When TiW2Si6 (C222) is calculated with r2SCAN, quasi-harmonic to first order, the direction-averaged linear expansion coefficient αL(300 K) computed with the r2SCAN functional is 7.2 ×10⁻⁶ K⁻¹, the linear thermal expansivity α averaged from 300 K to 1000 K using the r2SCAN meta-GGA is 8.0 ×10⁻⁶ K⁻¹, the Grüneisen γ (300 K, r²SCAN) is 1.64 and the constant-volume thermal pressure coefficient at 300 K from the r2SCAN functional is 4.31 MPa/K. When Sc3PbB (Pm-3m) is calculated with r2SCAN, quasi-harmonic to first order, the direction-averaged linear expansion coefficient αL(300 K) computed with the r2SCAN functional is 9.46 ×10⁻⁶ K⁻¹, the linear thermal expansivity α averaged from 300 K to 1000 K using the r2SCAN meta-GGA is 10.3 ×10⁻⁶ K⁻¹, the Grüneisen γ (300 K, r²SCAN) is 1.32 and the constant-volume thermal pressure coefficient at 300 K from the r2SCAN functional is 2.35 MPa/K.